Calculated properties

hexagonal Hf9Mo4Si (space group No. 194) by r2SCAN meta-GGA => volume 19.9 Å³/atom
monoclinic Mg(HSeO3)2 (space group No. 14) by r2SCAN meta-GGA => density-of-states mass of conduction electrons 2.0 m₀, effective density of states in the conduction band at 300 K 7.2e+19 cm⁻³, energy offset of the second conduction band from the first 0.14 eV, hole mass 8.2 m₀, valence band DOS mass 13 m₀, effective DOS Nv (T = 300 K) 1.1e+21 cm⁻³
orthorhombic CeEuAgTe2Se (space group No. 63) by r2SCAN+rVV10 => density-of-states mass of conduction electrons 1.0 m₀, effective density of states in the conduction band at 300 K 2.7e+19 cm⁻³, CB1–CB2 separation within the CBM spin channel 0.01 eV, ΔE from CBM to opposite-spin CBM 0.14 eV, valence band DOS mass 35 m₀, effective DOS Nv (T = 300 K) 5.2e+21 cm⁻³
Rb3Nd2TbO6 (space group C2/m) by r2SCAN meta-GGA => volume 18.4 Å³/atom
tetragonal MnPd3Au12 (space group No. 123) by r2SCAN meta-GGA => Mn 3d orbital occupancy per atom 5.4, manganese 3d band centre (filled states only, Fermi level at zero) -3.75 eV, Pd 4d orbital occupancy per atom 9.5, palladium 4d band centre (filled states only, Fermi level at zero) -2.03 eV, Au 5d orbital occupancy per atom 9.7, gold 5d band centre (filled states only, Fermi level at zero) -4.28 eV
C12H12O7 (space group P-1) by r2SCAN+rVV10 => effective mass of electrons 7.30 m₀
orthorhombic Ho2CuB8O16 (space group No. 55) by r2SCAN meta-GGA (remark: 4f levels left out) => computed band gap 1.81 eV
γ′-Ni3Al (space group No. 221) by r2SCAN meta-GGA => L* 85, redness (a*) -1, b* 4, C* value in CIELAB color space 4
ThCmO4 (space group I41/amd) by r2SCAN shifted to the HSE06 gap => long-wavelength limit of the optical refractive index n∞ 2.40, optical permittivity ε_opt 5.77, 589 nm refractive index 2.54, optical birefringence (λ → ∞) 0.034, double refraction for 589 nm light 0.242, direct absorption edge (α = 1 μm⁻¹) 1.51 eV
rhombohedral K2P (space group No. 166) by r2SCAN+rVV10 shifted to the HSE06 gap => computed absorption onset relative to the band gap 0.19 eV, direct absorption edge (α = 10 μm⁻¹) 1.94 eV, η_max of an ideal 0.5 μm thick solar cell (direct transitions only) 19.7 %
tetragonal CrTiTaO6 (space group No. 102) by r2SCAN+U => mean Cr spin magnetic moment including the spin polarization it induces 3 μB
triclinic C7H4CuN4O3 (space group No. 2) by r2SCAN+rVV10 => energy separation between the spin-up and spin-down valence band maxima 0.05 eV, absolute difference between majority- and minority-spin CBM energies 2.29 eV
Ba4TiNb3O12 (space group Im-3m) by r2SCAN+U => λ_dip (reflectance) 600 nm, reflectivity at the dip 0.0 %
hexagonal Na3Sr3Bi2Sb (space group No. 189) by r2SCAN+rVV10 => minimum Na–Sb interatomic distance 3.15 angstrom, minimum Na–Bi interatomic distance 3.23 angstrom, minimum Sr–Sb interatomic distance 3.44 angstrom
orthorhombic La2Pd3Au (space group No. 69) by r2SCAN meta-GGA => NN Pd–Pd separation 2.64 angstrom, minimum Pd–Au interatomic distance 2.68 angstrom, minimum La–Pd interatomic distance 2.99 angstrom
C5H11Cl3GaN (space group P-1) by r2SCAN+rVV10 => formation energy relative to the convex hull 58 meV atom⁻¹, E_coh per atom 4.07 eV atom⁻¹, density 1.79 g cm⁻³
triclinic RbLi2OsCl8 (space group No. 2) by r2SCAN+rVV10 shifted to the HSE06 gap => computed absorption onset relative to the band gap 0.00 eV, direct absorption edge (α = 10 μm⁻¹) 1.86 eV, coefficient of direct absorption for 589 nm light 21 per μm, η_max of an ideal 0.5 μm thick solar cell (direct transitions only) 29.0 %
rhombohedral Zr2Ir3In2 (space group No. 166) by r2SCAN meta-GGA => reflectivity for light of wavelength 450 nm 41 %, reflectivity for light of wavelength 550 nm 48 %, reflectivity for light of wavelength 633 nm 48 %, reflectivity for light of wavelength 650 nm 47 %
tetragonal YScZn2 (space group No. 123) by r2SCAN meta-GGA => ρλ along the worst axis 12.7 ×10⁻¹⁶ Ω m²
tetragonal TiCrAg (space group No. 129) by r2SCAN meta-GGA => magnetic moment per atom 0.00 μ_B/atom
trigonal TlSrPuCl6 (space group No. 163) by r2SCAN+U => Tl 6s orbital occupancy per atom 2.0, VBM-referenced center of mass of the occupied Tl 6s partial DOS -3.77 eV, Tl 6p orbital occupancy per atom 0.6, Pu 6d orbital occupancy per atom 1.8, Pu 5f orbital occupancy per atom 5.2, VBM-referenced center of mass of the occupied Pu 5f partial DOS -0.55 eV
Y4GaAl12 (space group Im-3m) by r2SCAN meta-GGA (remark: metallic, and in good metals electrons carry most of the heat) => ratio of bulk modulus to shear modulus 2.76, longitudinal wave velocity 5.39 km/s, transverse acoustic velocity 2.66 km/s, average acoustic velocity 2.99 km/s, Debye temperature θD 331 K, κ_min 0.82 W/m·K
orthorhombic Cs5SbS4F2 (space group No. 38) by r2SCAN+rVV10 => effective mass of electrons 1.00 m₀
SmMo6Se8 (space group R-3) by r2SCAN meta-GGA => volume-specific absorption cross-section σ_abs/V of a small sphere in H₂O (400–700 nm) 6.8 μm²/μm³, volume-specific absorption cross-section σ_abs/V of a small sphere in H₂O (700–1350 nm) 1.4 μm²/μm³
monoclinic ZrSn2F8 (space group No. 12) by r2SCAN+SOC => valence-band spin-splitting energy 0.00 meV, linear-in-k valence-band spin-splitting parameter 0.00 eV Å, conduction-band spin splitting 0.00 meV, CB spin-splitting coefficient α 0.00 eV Å
tetragonal Ca2IrAuC (space group No. 123) by r2SCAN meta-GGA => real dielectric function ε1(633 nm) -0.60, imaginary relative permittivity (2nk) at 633 nm 8.8
BaSrCaMoO6 (space group F-43m) by r2SCAN meta-GGA => avg. Bader vol. (Ba) 22.7 Å3, avg. Bader vol. (Sr) 18.1 Å3, avg. Bader vol. (Ca) 10.5 Å3, avg. Bader vol. (Mo) 8.2 Å3, avg. Bader vol. (O) 14.1 Å3
orthorhombic RbAlCrF6 (space group No. 74) by r2SCAN+U => valence-band separation Ev1 − Ev2 within the VBM spin channel 0.00 eV
triclinic RbAg2OsBr8 (space group No. 2), Os-189 Mossbauer data by r2SCAN+rVV10 => Os isomer shift relative to a ¹⁸⁹Ir source 0.81 mm/s
orthorhombic SrNiF5 (space group No. 19) by r2SCAN+U => conduction-band effective mass along c 8.8 m₀, electron mass parallel to the a-axis 28 m₀, electron mass parallel to the b-axis 37 m₀
monoclinic Li3Sr2MoO6 (space group No. 12) by r2SCAN+U => effective hole mass 4° away from the [101] direction 27 m₀
orthorhombic BaCaAuSi3 (space group No. 69) by r2SCAN meta-GGA => avg. Bader vol. (Ba) 25.6 Å3, avg. Bader vol. (Ca) 15.4 Å3, avg. Bader vol. (Au) 29.7 Å3, avg. Bader vol. (Si) 24.4 Å3